Q: What does ωB97X-D3(BJ) give for an intermediate of the gas-phase ligand exchange Ni(acac)2 + AlH(CH3)2 → NiH(acac) + Al(acac)(CH3)2 (triplet, with both the old and the new bonds; acac: acetylacetonate)?
A: The Ni-Al distance (additional bond between the two reactants) is 2.69 Å, the Ni-Al Mayer bond order (additional bond between the two reactants) is 0.23, the total Hirshfeld charge on the first reactant's atoms is 0.12 e and the net spin population on the first reactant's atoms is 1.92.